Within AM05, cubic CoCu3 [Pm-3m] (two-up, two-down spin sequence) is found to have a computed band gap of 0.00 eV.
Within rVV10, epsilon-dititanium nitride is found to have a computed band gap of 0.00 eV.
Within HSE06, B4BiAsSb2 [Amm2] (+1.6% biaxial strain in the (001) plane) is found to have a computed band gap of 0.87 eV.
Within evGW0@r2SCAN, Ba2LaTaO6 [R-3] (+0.75% uniaxial strain along [1-100]) (remark: doubtful: the cells may differ in a second way, such as a distortion that only some of them made, so their differences needn't come from the stated change) is found to have a computed band gap of 5.38 eV.
Co2WSi3 [P-4m2] was studied in SOGGA (remark: doubtful: the gap is so narrow that the bands may be crossed or inverted), where its computed band gap equals 0.10 eV.
monoclinic C10H6Ga2F4N4 [C2/m] was studied in mTASK, where its computed band gap equals 4.96 eV.
Within HSE06, tetragonal CoPd3 [I4/mmm] is found to have a computed band gap of 0.00 eV.
cubic UNi4Al [F-43m] ((001)-plane biaxial strain: +3%) was studied in LDA+SOC, where its computed band gap equals 0.00 eV.
tetragonal La4Sn2O [I4/mmm] was studied in BEEF-vdW, where its computed band gap equals 0.00 eV.
Within HSEsol, Pb2SnTiO6 [Fm-3m] is found to have a computed band gap of 3.68 eV.
Within DD-r2SCANH, rhombohedral MgAlGaHfO6 [R3] is found to have a computed band gap of 7.73 eV.
monoclinic YScN2 [C2/m] (uniaxial [010] strain of -4.5%) was studied in HSE06, where its computed band gap equals 0.78 eV.
rhombohedral Ga3Ge2 [R-3m] (keeping the Ga3Sn2 lattice) was studied in HSE06, where its computed band gap equals 0.00 eV.
tetragonal Hf2VPt [P4/mmm] was studied in PBEsol+SOC, where its computed band gap equals 0.00 eV.
Within HSE06, trigonal TaNbInGe [P-3m1] (remark: doubtful: it relaxed to a cell whose proportions differ from the given one's by over 8%) is found to have a computed band gap of 0.00 eV.
Within ωB97X, monoclinic HfGeN2O [Cc] ((001)-plane biaxial strain: -1.5%, cell clamped out of plane) is found to have a computed band gap of 9.39 eV.